Simulation summary

We ran r2SCAN+SOC on Ti5In3 (space group Cmmm) (on the lattice of Ti5Mg3) and found that its N(E) within ~0.2 eV of EF is 1.050 states/eV per atom.
We ran TASK on CoNiAl2 (space group I4/mmm) and found that its N(E) within ~0.2 eV of EF is 0.620 states/eV per atom.
When Hf4TiCr (space group Amm2) is calculated with DFT (PBEsol), the N(E) within ~0.2 eV of EF is 1.280 states/eV per atom.
When TiTe3 (space group P21/m) (+1.5% uniaxial strain along [100]) is calculated with rev-vdW-DF2, the N(E) within ~0.2 eV of EF is 0.403 states/eV per atom, the elastic strain energy is 1.863 meV atom⁻¹ and the axial stress under uniaxial loading (tensile positive) is 1.499 GPa.
We ran DFT (PBEsol) on NbMo3CN3 (space group P3m1) and found that its N(E) within ~0.2 eV of EF is 0.333 states/eV per atom.
We ran HSE06 hybrid DFT on Co5AlSi4 (space group P4/mmm) and found that its N(E) within ~0.2 eV of EF is 0.113 states/eV per atom and its maximum atom-resolved spin moment is 0.993 Bohr magnetons.
When ErZrBi (space group P4/nmm) (at 4.5 GPa) is calculated with r2SCAN meta-GGA (remark: doubtful), the N(E) within ~0.2 eV of EF is 2.127 states/eV per atom.
We ran r2SCAN meta-GGA on Lu3Ru2Pt (space group P4/mmm) and found that its N(E) within ~0.2 eV of EF is 0.410 states/eV per atom.